- HfO2/SiO2/Si0.75Ge0.25(001) (channel strained to Si), Si vacancy with added 4 H (charge 0; 3.0 Å into the Si0.75Ge0.25 from the Si0.75Ge0.25/SiO2 interface at the channel's upper face; nearest its centre are H at 1.1 Å, H at 1.1 Å and H at 1.2 Å) in a stack: PBEsol on HSE06 geometries (remark: atoms' shifts narrowly missed their lab check; one small model of the interface; the alloy is an ordered stand-in) defect-induced Si 2p core-level binding energy shift (initial-state approximation, mean of 2 atoms at 2.6 Å from the defect centre, lower-valued of 2 groups there) -0.33 eV, change in Si 2p binding energy on introducing the defect (initial-state model, single atom, higher in value of 2 kinds of site 2.6 Å from the defect centre) -0.26 eV, defect-induced initial-state ΔE_B(Si 2p) for one atom at a distance of 2.7 Å from the defect center -0.37 eV, defect-induced initial-state ΔE_B(Ge 2p) for one atom at a distance of 3.7 Å from the defect center 0.02 eV, defect-induced initial-state ΔE_B(Si 2p) for one atom at a distance of 3.8 Å from the defect center -0.03 eV, defect-induced initial-state ΔE_B(Ge 2p) for one atom at a distance of 3.9 Å from the defect center -0.01 eV
- SiO2/Si(111), Si dangling bond (backed by two O and one Si) (charge +1; 1.2 Å into the amorphous SiO2 from the interface; nearest its centre are Si at 0.0 Å, O at 1.6 Å and O at 1.6 Å) in a stack: PBEsol on HSE06 geometries (remark: atoms' shifts narrowly missed their lab check; one small model of the interface) defect-induced initial-state ΔE_B(Si 2p) for one atom at a distance of 3.5 Å from the defect center 0.53 eV, defect-induced initial-state O 1s binding-energy shift for one atom 3.6 Å from the defect center (lower-valued of 2 site types at that distance) 0.35 eV, change in O 1s binding energy on introducing the defect (initial-state model, single atom, higher in value of 2 kinds of site 3.6 Å from the defect centre) 0.56 eV, defect-induced initial-state ΔE_B(O 1s) for one atom at a distance of 3.7 Å from the defect center 0.57 eV, defect-induced initial-state ΔE_B(Si 2p) for one atom at a distance of 3.7 Å from the defect center 0.51 eV, defect-induced initial-state ΔE_B(Si 2p) for one atom at a distance of 3.9 Å from the defect center 0.54 eV
- TaN(001)/amorphous SiO2/TaN(001) with an excess of 4.0 O atoms nm⁻², interstitial N (2.0 Å into the amorphous SiO2 from the electrode's outer plane; nearest its centre are N at 0.0 Å, Si at 1.7 Å and Ta at 1.8 Å) in a stack: PBEsol on r2SCAN geometries (remark: atoms' shifts narrowly missed their lab check; one small model of the interface; atoms move off their sites) defect-induced initial-state ΔE_B(Si 2p) for one atom at a distance of 1.7 Å from the defect center -0.50 eV, defect-induced initial-state ΔE_B(Ta 4f) for one atom at a distance of 1.8 Å from the defect center -0.13 eV, defect-induced O 1s core-level binding energy shift (initial-state approximation, mean of 2 atoms at 2.7 Å from the defect centre, lower-valued of 2 groups there) -0.49 eV, change in O 1s binding energy on introducing the defect (initial-state model, single atom, higher in value of 2 kinds of site 2.7 Å from the defect centre) -0.07 eV, defect-induced initial-state ΔE_B(O 1s) for one atom at a distance of 2.9 Å from the defect center -0.09 eV, defect-induced initial-state N 1s binding-energy shift for one atom 3.0 Å from the defect center (lower-valued of 2 site types at that distance) -0.46 eV
- Si3N4/GaN stack with interfaces on the polar GaN faces, N dangling bond (backed by two Si) (charge 0; spin moment 1 μB; 3.3 Å into the amorphous Si3N4 from the interface at the Ga face (0001) of GaN; nearest its centre are N at 0.0 Å, Si at 1.7 Å and Si at 1.7 Å) in a stack: PBEsol on HSE06 geometries (remark: atoms' shifts narrowly missed their lab check; one small model of the interface) defect-induced initial-state ΔE_B(Si 2p) for one atom at a distance of 2.8 Å from the defect center -0.01 eV, defect-induced initial-state ΔE_B(N 1s) for one atom at a distance of 2.8 Å from the defect center -0.06 eV, defect-induced initial-state ΔE_B(N 1s) for one atom at a distance of 2.9 Å from the defect center -0.01 eV, defect-induced initial-state N 1s binding-energy shift for one atom 3.1 Å from the defect center (lower-valued of 2 site types at that distance) -0.06 eV, change in N 1s binding energy on introducing the defect (initial-state model, single atom, higher in value of 2 kinds of site 3.1 Å from the defect centre) 0.02 eV, defect-induced initial-state ΔE_B(N 1s) for one atom at a distance of 3.2 Å from the defect center -0.24 eV